{"compound": "Co2FeAl", "space_group": "Fm-3m", "system": "Al 2p core level, reference: aluminium, in space group 225", "method": "r2SCAN", "binding energy from the Fermi level [eV]": 71.54, "binding energy shift [eV]": -1.16, "initial state part of the shift [eV]": -1.58, "screening part of the shift [eV]": 0.42}
{"compound": "fluorite-type PtSn₂", "system": "platinum 4f core state, reference: platinum, in space group 225", "method": "r2SCAN", "binding energy from the Fermi level [eV]": 72.26, "binding energy shift [eV]": 1.19, "initial state part of the shift [eV]": 0.56, "screening part of the shift [eV]": 0.62}
{"compound": "MoSi2-type TaNi₂", "system": "tantalum 4f core state, reference: tantalum, in space group 229", "method": "r2SCAN", "binding energy from the Fermi level [eV]": 22.88, "binding energy shift [eV]": 1.28, "initial state part of the shift [eV]": 1.13, "screening part of the shift [eV]": 0.15}
{"compound": "La6Mg23Sb", "space_group": "Fm-3m", "system": "Sb 3d5/2 core level", "method": "HSE06", "binding energy from the Fermi level [eV]": 524.46}
{"compound": "Ta₄AlC₂", "space_group": "Cmcm, No. 63", "system": "aluminum 2p core state, reference: aluminium, in space group 225", "method": "r2SCAN", "binding energy from the Fermi level [eV]": 71.38, "binding energy shift [eV]": -1.32, "initial state part of the shift [eV]": -1.53, "screening part of the shift [eV]": 0.21}
{"compound": "ThSi2-type YSi2", "space_group": "I41/amd", "system": "Y 3d core level, reference: yttrium, in space group 194", "method": "r2SCAN", "binding energy from the Fermi level [eV]": 156.37, "binding energy shift [eV]": 0.57, "initial state part of the shift [eV]": 0.33, "screening part of the shift [eV]": 0.23}
{"compound": "TaPd₂", "space_group": "Immm, No. 71", "system": "tantalum 4f core state, reference: tantalum, in space group 229", "method": "r2SCAN", "binding energy from the Fermi level [eV]": 22.98, "binding energy shift [eV]": 1.38, "initial state part of the shift [eV]": 1.47, "screening part of the shift [eV]": -0.09}
{"compound": "ScNi", "space_group": "Pm3̄m, No. 221", "system": "scandium 2p core state, reference: scandium, in space group 194", "method": "r2SCAN", "binding energy from the Fermi level [eV]": 398.56, "binding energy shift [eV]": 0.26, "initial state part of the shift [eV]": -0.18, "screening part of the shift [eV]": 0.45}
{"compound": "Ti3GaC2", "space_group": "P63/mmc", "system": "C 1s core level, reference: graphite, in space group 194", "method": "r2SCAN", "binding energy from the Fermi level [eV]": 281.60, "binding energy shift [eV]": -2.80, "initial state part of the shift [eV]": -1.56, "screening part of the shift [eV]": -1.24}
{"compound": "MgNi3B2", "space_group": "P6422", "system": "B 1s core level, reference: ZrB2, in space group 191", "method": "r2SCAN", "binding energy from the Fermi level [eV]": 187.77, "binding energy shift [eV]": -0.13, "initial state part of the shift [eV]": 0.20, "screening part of the shift [eV]": -0.32}
{"compound": "WAl₁₂", "space_group": "Im3̄, No. 204", "system": "aluminum 2p core state, reference: aluminium, in space group 225", "method": "r2SCAN", "binding energy from the Fermi level [eV]": 72.20, "binding energy shift [eV]": -0.50, "initial state part of the shift [eV]": -0.55, "screening part of the shift [eV]": 0.05}
{"compound": "Zr2Ni7", "space_group": "C2/m", "system": "Ni 2p core level, reference: NiAl, in space group 221", "method": "r2SCAN", "binding energy from the Fermi level [eV]": 852.31, "binding energy shift [eV]": -0.49, "initial state part of the shift [eV]": -0.19, "screening part of the shift [eV]": -0.31}